Calculated properties

At the r2SCAN+rVV10 level, monolayer PtTe2 stacked on monolayer PtSTe shows a binding energy Eb of 14.8 meV Å⁻², an interlayer spacing of 3.77 angstrom and an interface dipole energy of 0.118 eV.
At the r2SCAN+rVV10 level, Bi2Te2S on HfS2 shows a binding energy Eb of 13.8 meV Å⁻², an interlayer spacing of 3.50 angstrom and an interface dipole energy of -0.0958 eV.
At the r2SCAN+rVV10 level, monolayer PtS2 stacked on monolayer HfSeS shows a binding energy Eb of 14.1 meV Å⁻², an interlayer spacing of 3.34 angstrom and an interface dipole energy of 0.00986 eV.
At the r2SCAN+rVV10 level, monolayer PtSSe stacked on monolayer MoTeS shows a binding energy Eb of 16.5 meV Å⁻², an interlayer spacing of 3.39 angstrom and an interface dipole energy of -0.132 eV.
At the r2SCAN+rVV10 level, monolayer SnS stacked on monolayer BiI3 shows a binding energy Eb of 13.0 meV Å⁻², an interlayer spacing of 3.55 angstrom and an interface dipole energy of 0.00241 eV.
At the r2SCAN+rVV10 level, monolayer PtS2 stacked on monolayer MoSSe shows a binding energy Eb of 16.3 meV Å⁻², an interlayer spacing of 3.43 angstrom and an interface dipole energy of 0.0982 eV.
At the r2SCAN+rVV10 level, monolayer WSeTe stacked on monolayer ZrSe2 (remark: unreliable, as it has next to no gap) shows a binding energy Eb of 16.2 meV Å⁻², an interlayer spacing of 3.67 angstrom and an interface dipole energy of -0.444 eV.
According to r2SCAN+rVV10, monolayer MoSi2N4 stacked on monolayer WSi2N4 has a binding energy Eb of 22.7 meV Å⁻², an interlayer spacing of 3.22 angstrom and an interface dipole energy of 0.000556 eV.
According to r2SCAN+rVV10, monolayer CH stacked on monolayer Bi2Se3 (remark: unreliable, as it has next to no gap) has a binding energy Eb of 13.1 meV Å⁻², an interlayer spacing of 2.75 angstrom and an interface dipole energy of -0.313 eV.
According to r2SCAN+rVV10, monolayer YOBr stacked on monolayer PtO2 has a binding energy Eb of 13.3 meV Å⁻², an interlayer spacing of 3.04 angstrom and an interface dipole energy of -0.102 eV.
According to r2SCAN+rVV10, PtTeSe on ZrSe2 has a binding energy Eb of 14.6 meV Å⁻², an interlayer spacing of 3.35 angstrom and an interface dipole energy of -0.0279 eV.
According to r2SCAN+rVV10, monolayer MoTe2 stacked on monolayer WSe2 has a binding energy Eb of 17.3 meV Å⁻², an interlayer spacing of 3.73 angstrom and an interface dipole energy of -0.0392 eV.
According to r2SCAN+rVV10, GeSe on GaTe has a binding energy Eb of 16.9 meV Å⁻², an interlayer spacing of 3.49 angstrom and an interface dipole energy of 0.116 eV.
According to r2SCAN+rVV10, monolayer PbI2 stacked on monolayer W0.75Mo0.25Se2 has a binding energy Eb of 11.9 meV Å⁻², an interlayer spacing of 3.63 angstrom and an interface dipole energy of -0.0477 eV.
According to r2SCAN+rVV10, PbO on MgAl2Se4 has a binding energy Eb of 9.80 meV Å⁻², an interlayer spacing of 3.82 angstrom and an interface dipole energy of 0.0373 eV.
According to r2SCAN+rVV10, monolayer PbI2 stacked on monolayer MoS2 has a binding energy Eb of 11.9 meV Å⁻², an interlayer spacing of 3.57 angstrom and an interface dipole energy of -0.0809 eV.